Simulation summary

According to DFT-HSE06, trigonal Al3As2Sb (space group #156) has a theoretical bandgap energy of 1.37 eV. At the PET-OMat-S (machine-learned potential) level, monoclinic CaGa3Ge (space group #8) shows a mean atomic volume of 21.5 Å3/atom. At the DFT-PBEsol level, monoclinic Mg2CdHgSe4 (space group #6) (remark: without LO-TO splitting) shows a top zone-centre optical mode of 294 1/cm. According to DFT-r2SCAN, tetragonal Zr2SiGeO8 (space group #119) (-1% equibiaxial strain in (110)) has an out-of-plane strain normal to (110) of 1.213 %. At the DFT (LDA) level, monoclinic BiSbV2O8 (space group #3) shows a theoretical lowest direct band-gap energy E_dir of 2.478 eV. At the DFT-r2SCAN level, tetragonal Ti2Rh (space group #139) (-2.4% equibiaxial strain in (001)) shows an out-of-plane strain normal to (001) of 2.586 %. According to DFT-r2SCAN, cubic RbLiHgTe (space group #216) has a mean atomic volume of 32.3 Å3/atom. At the DFT-r2SCAN level, rhombohedral In2PbBr6 (space group #146) shows a mean atomic volume of 34.1 Å3/atom. At the DFT-r2SCAN level, Mg2Bi2S4BrCl (space group Cm) (remark: without LO-TO splitting) shows a top zone-centre optical mode of 333 1/cm. At the DFT-PBEsol level, cubic Y3LuAl4 (space group #229) shows a density of states within about 0.4 eV of the Fermi energy of 0.430 states/eV per atom, a Voigt–Reuss–Hill shear modulus of 38.90 GPa, a Young's modulus (Voigt–Reuss–Hill average) of 98.19 GPa, a highest phonon frequency at q = 0 for the cell used in the calculation of 288.9 1/cm, a ΔH_mix relative to YAl (Pm-3m) and LuAl (Pm-3m) of 5.355 meV per atom and a Poisson's ratio from the Hill-averaged bulk and shear moduli of 0.262. According to MS1, orthorhombic Cd2AlNO2 (space group #36) has a mean atomic volume of 14.1 Å3/atom. According to DFT-r2SCAN, Zr3Sc3Ru2Pd4 (space group I4/mmm) (-0.8% biaxial strain in the (110) plane) has a lowest zone-centre optic mode frequency (negative when imaginary) of 69.37 1/cm. According to DFT-HSE06, tetragonal HgRh2NiC (space group #123) has a lowest zone-centre optic mode frequency (negative when imaginary) of 100.8 1/cm. According to DFT-PBEsol, orthorhombic Hf2ZrVZn2Ga2 (space group #21) has an isotropic aggregate V_P of 4.616 km s⁻¹, a transverse sound velocity v_t of the polycrystalline aggregate of 2.465 km s⁻¹ and a Θ_D (elastic) of 321.8 K. At the DFT-PBEsol level, rhombohedral SrRhF6 (space group #148) shows a density of states within about 0.2 eV of the Fermi energy of 0.960 states/eV per atom, a DOS spin polarization near E_F of -98.89 %, a Voigt–Reuss–Hill shear modulus of 8.30 GPa, a Young's modulus (Voigt–Reuss–Hill average) of 15.32 GPa, an elastic tensor component C11 of 13.31 GPa and an elastic tensor component C12 of -7.61 GPa. According to DFT-r2SCAN, orthorhombic HfZr2Pt3Sn3 (space group #38) (in the unit cell of HfZr2Pt3Zn3) has a density of states within about 0.2 eV of the Fermi energy of 0.664 states/eV per atom. According to DFT-HSE06, Cd2GeO4 (space group C2/m) has a ρ of 7.272 g/cm^3, a ⟨d_NN⟩ of 1.966 angstrom, a unit-cell edge length a of 10.71 angstrom, a lattice parameter b of 3.079 angstrom, a unit cell dimension c of 5.637 angstrom and a conventional-cell β of 117.4 deg. As measured, Cd2GeO4 (olivine, Pnma) has a density of 6.4 g/cm³ (direct density measurement). According to evGW0@PBEsol, orthorhombic NaBiHf2O6 (space group #44) (+2% strain along [001], no Poisson relaxation) has a theoretical lowest direct band-gap energy E_dir of 4.892 eV. According to PET-OMat-S (machine-learned potential), NiPt2Co (space group P4/mmm) has a mean atomic volume of 13.4 Å3/atom. At the EV93 level, CeFeGe3 (space group I4mm) (remark: doubtful: the average over energy may be far from the value at the Fermi level itself, and can even change the other way) shows a density of states within about 0.2 eV of the Fermi energy of 1.038 states/eV per atom. According to DFT-PBEsol, D019 MoIr3 (-0.75% equibiaxial strain in (0001)) has a lowest zone-centre optic mode frequency (negative when imaginary) of 108.9 1/cm. According to DFT-PBEsol, orthorhombic Sc2Zn (space group #63) has a formation energy from the elements of -0.25 eV per atom. According to PBEsol on HSE06 bands + spin-orbit coupling, Ca4PBiO (space group I4mm) has an isotropically averaged electron mobility μ_e at 300 K of 115.1 cm²/Vs, an electron mobility perpendicular to the c axis at 300 K of 144.1 cm²/Vs, a μ_e along c at 300 K of 57.04 cm²/Vs, a directionally averaged hole mobility at 300 K of 101.8 cm²/Vs, a μ_h in the basal plane at 300 K of 136.2 cm²/Vs and a μ_h (∥ c, 300 K) of 33.06 cm²/Vs. According to r2SCAN+D3(BJ)-ATM, Zr2SSe2Te (space group Cm) (-1% uniaxial strain along [010]) has a theoretical bandgap energy of 0.00 eV.